Computed values

formula	space group	theory	result
RuIrZnGa	No. 216	r2SCAN	R at λ = 450 nm 41 %; R at λ = 550 nm 36 %; R at λ = 633 nm 39 %; R at λ = 650 nm 45 %
K2MgPuCl6	No. 14	r²SCAN+U	average volume per atom 27.8 Å^3/atom